Simulation summary

DD-PBE0 on HSE06 geometries predicts that a sulfur substitutional on oxygen (SO) in monoclinic zirconia in P21/c (charge +3, spin 1/2, on the O site with 3 Zr at a mean 2.09 Å, about C1 symmetry, nucleus: Zr with 6 O at 2.03 to 2.30 Å and 1 S at 2.98 Å, 2.98 Å from the atom with the most spin) (remark: this charge is never the stable one; the isotropic part lacks core polarization) has an axial ⁹¹Zr hyperfine coupling b (A∥ = a + 2b) of -3.48 MHz. DD-PBE0 on HSE06 geometries gives the fluorine-carbon pair (FO–CO) in ordered Hf0.5Zr0.5O2 in Pc (polar orthorhombic phase, Hf and Zr in alternate (001) planes, charge -2, spin 1/2, on the O site with 1 Hf and 2 Zr at a mean 2.11 Å and the O site with 2 Hf and 2 Zr at a mean 2.19 Å, about C1 symmetry, nucleus: Zr with 6 O at 2.11 to 2.43 Å and 1 F at 2.14 Å, with the most spin) (remark: hardly checked against measurements for such a metal; the orbital term is left out, and may be large; the isotropic part lacks core polarization) an axial ⁹¹Zr hyperfine coupling b (A∥ = a + 2b) of -12.2 MHz.